{"formula": "In₂GeSe", "sg": "I4̄2d, No. 122", "case": "elements: Ge and Se", "xc": "r2SCAN", "energy of the cheapest swap of Ge and Se [eV]": 0.60}